DFT results

We ran learned potential, on a structure that it relaxed and DFT didn't on the (010) surface of Ti2NiPt in Pmmn and found that its E_ads(C) from an ML potential on its own relaxed geometry without DFT relaxation is 1.48 eV, its E_ads(O) from an ML potential on its own relaxed geometry without DFT relaxation is -1.65 eV and its E_ads(C) − E_ads(O) from an MLIP (MLIP-relaxed structure, no DFT relaxation) is 3.14 eV.

We ran hybrid DFT (HSE06) on quartz-type GaPO4 and found that its formation enthalpy is -2.25 eV/atom. Experimentally, it has a formation enthalpy of -1413 kJ/mol (trigonal).

When ZrSc2Te4 in P21/m is calculated with r2SCAN+rVV10, the volume is 27.9 Å3/atom.

When a (001) slab of Th2As3S in P21/m is calculated with DFT (r2SCAN) (remark: on (001), O next to Th, H to As and Th), the ΔE‡_diss(H2O*, r²SCAN) is 0.75 eV and the r2SCAN transition-state energy for H2O dissociation is -0.09 eV.

When Mg6Bi2O9 in P-1 is calculated with DFT (r2SCAN), the density ρ is 5.96 g/cc, the energy relative to competing phases is 45 meV/atom and the E_coh is 4.81 eV/atom.

We ran hybrid DFT (HSE06) on RbNaCa2Re2O10 in P4/nmm and found that its theoretical direct gap Eg^dir is 3.29 eV.

We ran r2SCAN+rVV10 on a (100) slab of Au4Ag2Pt3 in Cm and found that its surface energy is 1.54 J/m².

We ran HSE06+D3 on ZnMg2Rb3As3 in Cmme and found that its net magnetization is 0.00 Bohr magnetons per atom.

When interstitial hydrogen in Be7Ni16Dy6 in Fm-3m is calculated with DFT (r2SCAN) (remark: 4f moments left out), the binding energy (BE) of one additional H atom is 1.30 eV, the ΔV_rel(H_i) is -2.2 Å³ and the ΔM_tot of the cell on adding one H atom is 0.00 μ_B.

When Nd2Ge2O7 in Fd-3m is calculated with DFT (r2SCAN), the bulk modulus B0 is 202 GPa.

When a (-131) slab of Mo6CaLi2Se8 in P1 is calculated with DFT (r2SCAN), the surface energy is 0.51 J/m².

When Nb20WO53 in P4/m is calculated with hybrid DFT (HSE06), the theoretical VBM–CBM gap is 2.41 eV.

When a (106) slab of Pd5Ni in P4/nmm is calculated with DFT (r2SCAN), the work function φ is 5.09 eV.

When Er3SmS6 in P21/m is calculated with DFT (r2SCAN), the shear modulus is 38 GPa and the Young modulus is 99 GPa.

When monoclinic Cu2GeS3 in Cc is calculated with the study of doping limits (r2SCAN+rVV10, against HSE06's band edges), the p-type doping limit above the VBM is -0.54 eV and the n-type doping limit (E_CBM − EF) is 0.42 eV.

We ran DFT (r2SCAN) on GaCu7Ni4 in P63 and found that its density ρ is 9.23 g/cc, its energy relative to competing phases is 44 meV/atom, its E_coh is 4.11 eV/atom and its density of states at the Fermi energy is 0.46 per eV per atom.

When SrBaLi2Sb2 in Pmc21 is calculated with DFT (r2SCAN), the net magnetization is 0.00 Bohr magnetons per atom.

When In2Ba3Ge2Br2 in P63/mmc is calculated with r2SCAN+rVV10, the density ρ is 5.21 g/cc, the energy relative to competing phases is 82 meV/atom, the E_coh is 3.77 eV/atom and the density of states at the Fermi energy is 0.21 per eV per atom.

When the (0001) surface of RbSc2SnO2 in P-3m1 is calculated with DFT (r2SCAN), the surface energy is 0.47 J/m².

We ran r2SCAN+rVV10 on SnPt2 in P4/mmm and found that its formation enthalpy is -0.24 eV/atom.

When CdIr5NiMgB2 in Cmmm is calculated with hybrid DFT (HSE06) (remark: the magnetic order is undecided), the net magnetization is 0.00 Bohr magnetons per atom.

We ran DFT (r2SCAN) on Zr6Ra2N9 in P21/c and found that its volume is 15.5 Å3/atom.

When Ni2Hf3Si in Cmcm is calculated with DFT (r2SCAN), the density ρ is 11.38 g/cc, the E_coh is 6.12 eV/atom and the density of states at the Fermi energy is 0.791 per eV per atom.

We ran r2SCAN+rVV10 on a (111) slab of fcc In and found that its surface energy is 0.50 J/m². In experiments on In (phase not stated), the mean surface energy is 0.674 J/m² (high temperature, printed temperature unit doubtful).

When a neutral missing germanium atom in Ca15Ge7Si2O32 in P1 is calculated with DFT (r2SCAN), the vacancy-induced change in total magnetic moment is 0.00 μ_B.

When Sc2Nb5Ga3Al20 in Amm2 is calculated with DFT (r2SCAN), the volume is 16.2 Å3/atom.

When a (20-1) slab of LaTl2P2S7 in C2/m is calculated with r2SCAN+rVV10, the CBM depth below vacuum (semi-local functional) is 3.30 eV and the ionisation potential from a semi-local functional is 5.69 eV.

We ran DFT (r2SCAN) on V3Mn3O8 in P-1 and found that its theoretical direct gap Eg^dir is 0.56 eV.

When Hf6KN8 in P-3m1 is calculated with r2SCAN+rVV10, the shear modulus is 51 GPa and the Young modulus is 133 GPa.

When Al11Cs3O18 in P-3m1 is calculated with DFT (r2SCAN), the shear modulus is 51 GPa and the Young modulus is 132 GPa.

When Cu3Ir2 in P4/nmm is calculated with DFT (r2SCAN), the density ρ is 15.11 g/cc, the energy relative to competing phases is 35 meV/atom, the E_coh is 5.15 eV/atom and the density of states at the Fermi energy is 0.60 per eV per atom.

We ran HSEsol on Sr2SnO in Cmcm and found that its density ρ is 5.04 g/cc and its energy relative to competing phases is 50 meV/atom.